| Crystal | Case | Method | Remark | Result |
|---|---|---|---|---|
| bare (110) face of molybdenum | reaction Al(iBu)3 → Al(iBu)2* + iBu* (Al(iBu)3 = triisobutylaluminium) at a full inhibitor layer of butanethiol (bound by BuSH → C4H9S* + ½ H2; 5.9 per nm²), 1.54 nm² of surface per supercell | r2SCAN+rVV10 | not checked against measurements; a surface atom is drawn up, over an unknown barrier; from a constrained structure, not a true saddle; its electronic state is in doubt; the inhibitors move aside, over an unknown barrier | ETS relative to the separated reactants 7.72 eV; ETS − EIS, with the adsorbed state as initial state (IS) 8.42 eV; inhibitor-induced shift in transition-state energy (inhibited minus uninhibited surface, each at its best site) 10.64 eV |
| amorphous SiO2 with 4.1 OH/nm² | reaction [C4H12NSi]* + Ru(cymene)(chd) → [C4H12NSi]Ru(cymene)* + chd (Ru(cymene)(chd) = (1,3-cyclohexadiene)(p-cymene)ruthenium) at a full inhibitor layer of bis(dimethylamino)dimethylsilane (bound by SiMe2(NMe2)2 + H* → SiC4H12N* + C2H7N; 2.1 per nm²), 1.45 nm² surface unit cell, gas-phase pressure of 10 Pa | transition-state theory on ωB97M-V//r2SCAN+rVV10 | not checked against measurements; a spectator ligand has slipped on or left its metal; no saddle was found; one patch of a glass that a learned potential made; the products lie above the transition state; the slab has a lower form; with estimated vibrations | log10 of net reaction events per site per second at 150 °C, disregarding competing reactions -28.7; log10 of net reaction events per site per second at 250 °C, disregarding competing reactions -22.9; log10 of net reaction events per site per second at 350 °C, disregarding competing reactions -19.0 |
| Cu(100) with a c(2×2) Cl overlayer at half-monolayer coverage in fourfold hollows | reaction RuO4 → RuO3(Cl)* + O* (insertion of its Ru=O into the surface's bond to Cl, with what it took from the surface in brackets, in which further bonds part too), 1.01 nm² of surface per supercell | r2SCAN+rVV10 | not checked against measurements; other bonds change too | ΔE, separated reactants → adsorbed products -0.90 eV |
| bare (0001) face of ruthenium | bis(cyclopentadienyl)cobalt adsorbed on a full inhibitor layer of acetic acid (bound by AcOH → C2H3O2* + ½ H2; 7.6 per nm²), 1.57 nm² of surface per supercell | optB88-vdW//r2SCAN+rVV10 | not checked against measurements | molecular ΔE_ads (negative for binding) -0.45 eV |